Simulation summary

With HSE06, we obtain for NaLi6Pb8Cl24 in C2 a formation energy of -1.4 eV per atom.
With r²SCAN+U, we obtain for the (10-10) surface of Al4Mo2O9 in P-3c1 a surface energy of 2.2 J/m².
Calculations on RbDyTe2 in R-3m with HSE06 (remark: 4f levels left out) yield a calculated least direct gap of 2.98 eV and a calculated band gap with spin-orbit coupling of 1.72 eV.
With r2SCAN, we obtain for Sr2Pd2Al in Fdd2 a shear modulus of 24 GPa and a Young's modulus of 64 GPa.